DFT results

zinc thioaluminate (ZnAl2S4) (P-3m1, No. 164) by r2SCAN+D4 -> B_0 42 GPa
BaLa2NiO5 (P-421m, No. 113) by r2SCAN+U+rVV10 -> B_0 100 GPa
O4Sr2Ta (I4/mmm, No. 139) by r2SCAN -> elastic shear modulus 67 GPa, Young's modulus of elasticity 174 GPa
(010)-oriented As2Cs6Se7 surface (P21/m, No. 11) by r2SCAN+rVV10 -> semilocal electron affinity χ = E_vac − E_C 2.01 eV, semilocal IP 3.32 eV
tricopper antimonide (Cu3Sb) (Cmcm, No. 63) by r2SCAN -> elastic shear modulus 31 GPa, Young's modulus of elasticity 84 GPa
La16PtIr15O48 (P-1) by r2SCAN -> elastic shear modulus 54 GPa, Young's modulus of elasticity 149 GPa
TaW2Sn (P4/nmm) by r2SCAN -> E_form 0.13 eV/atom
(310)-oriented Al2BRe3 surface (P4132, No. 213) by r2SCAN -> work function 4.68 eV
NaHfTi2N4 (R-3m), (0001) surface by r2SCAN -> work function 2.65 eV
CaN3SiTi4 (Pmma, No. 51) by r2SCAN -> elastic shear modulus 46 GPa, Young's modulus of elasticity 121 GPa
(111)-oriented O3ScV surface (Ibca, No. 73) by r2SCAN -> surface energy per unit area 1.11 J/m²
IrGe4 (P3121) by r2SCAN -> net spin moment 0.00 μB/atom
Na2CuSb (P63/mmc) by rev-vdW-DF2 -> volume 23.3 Å^3/atom
AsMg3N (P63/mmc, No. 194) by HSE06 -> calculated electronic band gap 1.88 eV
Mg3O5Zn2 (I4/mmm, No. 139) by HSE06 -> min[E_CB2(k) − E_CB1(k)] for k near the CBM (HSE06, up to 5 eV) 2.23 eV
(118)-oriented AlOs2Re2V3 surface (I4/mmm, No. 139) by r2SCAN -> work function 4.97 eV